Computed values

formula; symmetry; case; method; remark; result
CoSi2; Fm-3m; fluorite-type structure, in shear on (111) along [1-10], other stresses relaxed; r2SCAN; "this method missed its lab check; in r2SCAN an instability sets in before the peak"; "ideal shear strength τ_max (first peak of true stress vs. strain) 21.5 GPa; theoretical shear strength normalised by the shear modulus 0.346"
beta-Si3N4; -; (Hf_{Si}–B_{Si}) defect complex, charge 0, spin 1/2, about Cs symmetry, nucleus: N with 1 B at 1.56 Å and 2 Si at 1.73 to 1.74 Å, 2.5 Å from the atom with the most spin, mean of 2 alike; DD-PBE0 on HSE06 geometries; -; "¹⁴N isotropic hyperfine coupling constant 4.85 MHz; ¹⁴N dipolar HFCC A_dip (A∥ = A_iso + 2A_dip) 2.67 MHz; ¹⁴N nuclear quadrupole coupling constant -2.46 MHz; Voronoi atomic spin population ρ 0.045 electrons"
3C-SiC; -; (B_{Si}–B_{C}) defect complex, 3C polytype, charge -1, spin 1/2, about C3v symmetry, nucleus: Si with 4 C at 1.89 to 1.90 Å, 4.66 Å from the atom with the most spin, mean of 3 alike; PBEsol on HSE06 geometries; -; Voronoi atomic spin population ρ 0.020 electrons
gas-phase dissociative electron attachment e⁻ + Pt(CO)2(PMe3) → Pt(CO)2⁻ + PMe3; -; -; PBE0-D3(BJ)//ωB97X-D3(BJ); not checked against measurements; thermodynamic threshold energy at 0 K 0.48 eV
transformation of H2O2 plus Zn(OH)(SH)(H2O)2 into H2O plus Zn(OH)(OSH)(H2O)2 under aqueous conditions; -; undissociated molecules at 1 mol/L in pure water, no explicit solvent; r²SCAN-D4/SMD//B3LYP-D4; checked against only a few measurements; ΔG_rxn at 25 °C -150.2 kJ mol⁻¹
tetragonal (P42/nmc) Hf0.5Zr0.5O2 co-doped with 6.25 at.% Ge and 6.25 at.% Ce (cation basis); -; stress-free, one quasi-random Hf14Zr14Ge2Ce2O64 cell; r2SCAN; not checked against measurements; "shortest pseudocubic lattice parameter 5.086 Å; second-longest pseudocubic lattice parameter 5.098 Å; longest cell edge in the pseudocubic setting 5.253 Å"
Ca single atom on a free-standing 1H-MoTe2 monolayer with a single O-for-Te substitution in the top Te layer; -; where it lands from below; r²SCAN+rVV10; this method missed its lab check; out-of-plane position relative to the sheet centre plane -3.71 Å
bilayer of GaSe-type GaInS2 (S-Ga-In-S from the bottom) on HfSe2 in AbC BaaB stacking; -; sites lettered from the bottom, anions in capitals, strained to a common lattice; rev-vdW-DF2; not checked against measurements; "dipole potential step (upper vacuum relative to lower vacuum) -401.5 mV; interlayer C-mode frequency (rigid-layer approximation) 12.2 cm^-1; LB mode frequency (rigid-layer approximation) 26.9 cm^-1"